Compound  Method  Remark  Hopping diffusion barrier in the easiest direction [eV]
Mg adatom on Ti(0001)  RPBE  the same calculation in r2SCAN+rVV10 missed its lab check on barriers  0.061
single Cl adatom on a clean WC(0001) slab terminated by W  r2SCAN+rVV10  this method missed its lab check on barriers  0.774